When a C-on-O substitution paired with a Lu-on-Hf substitution in monoclinic HfO2 (charge +2, spin 1/2, on the O site with 3 Hf at a mean 2.08 Å, about C1 symmetry, nucleus: Hf with 7 O at 2.08 to 2.20 Å, 2.91 Å from the atom with the most spin) is calculated with HSE, the site spin magnetisation (Voronoi-cell integration) is 0.010 electrons, the s-orbital spin population in the atom's PAW sphere is 0.001 electrons, the p contribution to the site's PAW-sphere spin magnetisation is 0.001 electrons and the Nd↑ − Nd↓ in the atom's PAW sphere is 0.008 electrons.
We ran r2SCAN on HSE06 geometries on a Sc-on-Si substitution paired with a C interstitial in 4H-SiC (4H polytype, charge 0, spin 1/2, on the quasi-cubic site of Si, about Cs symmetry, nucleus: Sc with 6 C at 2.09 to 2.61 Å, part of the defect, 2.34 Å from the atom with the most spin) and found that its site spin magnetisation (Voronoi-cell integration) is 0.143 electrons.
We ran PBEsol on HSE06 geometries on Au at a substitutional site paired with Ga at a substitutional site in diamond cubic Si (charge -1, spin 1/2, about Cs symmetry, nucleus: Ga with 3 Si at 2.39 Å and 1 Au at 2.65 Å, part of the defect, 3.89 Å from the atom with the most spin) and found that its site spin magnetisation (Voronoi-cell integration) is 0.015 electrons.
We ran HSE on Co on Hf's site in HfZrO4 (Pc) (polar orthorhombic phase, Hf and Zr in alternate (001) planes, charge -1, spin 2, about C1 symmetry, nucleus: Co with 6 O at 1.86 to 2.22 Å, part of the defect and with the most spin) and found that its site spin magnetisation (Voronoi-cell integration) is 3.198 electrons, its s-orbital spin population in the atom's PAW sphere is 0.003 electrons, its p contribution to the site's PAW-sphere spin magnetisation is 0.018 electrons and its Nd↑ − Nd↓ in the atom's PAW sphere is 3.144 electrons.
We ran PBEsol on HSE06 geometries on a Ti-on-Hf substitution paired with the Hf vacancy in tetragonal HfSiO4 (I4_1/amd) (charge -1, spin 1/2, about C1 symmetry, nucleus: Ti with 7 O at 1.81 to 2.15 Å, part of the defect, 4.0 Å from the atom with the most spin) (remark: this charge is never the stable one) and found that its site spin magnetisation (Voronoi-cell integration) is -0.001 electrons.